According to DFT (r2SCAN), Fe6 Mn1 Pt1 (Cmmm) has an electronic DOS in a window of about ±0.2 eV centered on the Fermi energy of 0.560 states/eV per atom, a spin polarization around the Fermi energy of -56.62 % and a highest spin magnetic moment among all atomic sites of 3.229 μB.

According to DFT (PBEsol), ordered RuGe0.5Si0.5 (P21/m) has an electronic DOS in a window of about ±0.2 eV centered on the Fermi energy of 0.688 states/eV per atom.

According to DFT (PBE), A15 Nb3Ga (Pm-3n) has an electronic DOS in a window of about ±0.2 eV centered on the Fermi energy of 1.533 states/eV per atom.

At the DFT (PBEsol) level, ordered W0.5Mo0.5 (P2/m) shows an electronic DOS in a window of about ±0.2 eV centered on the Fermi energy of 0.524 states/eV per atom.